Computed values

crystal & symmetry & system & method & result \\
\hline
HfCuIr$_{2}$Co$_{2}$Al$_{2}$ & P$\bar{4}$m2 & +3% (001) biaxial strain & PET-OMAD-S (machine-learned potential) & volume 14 Å³ per atom \\
Ga3AlAs3Sb & R3m & - & PET-OMat-S+D3(BJ) (machine-learned potential) & shear modulus (Hill average) 35.41 GPa; Young's modulus (Hill average) 89.19 GPa; elastic constant C11 114.9 GPa; elastic constant C12 38.02 GPa; elastic constant C13 31.01 GPa; elastic constant C33 126.0 GPa \\